First-principles data

Crystal  Space group  Case  Method  Remark  top zone-centre optical mode [cm-1]
Cd₃HgSTe₃  No. 156  -1.5% uniaxial strain along [11-20]  Stillinger-Weber (force field)  without LO-TO splitting  339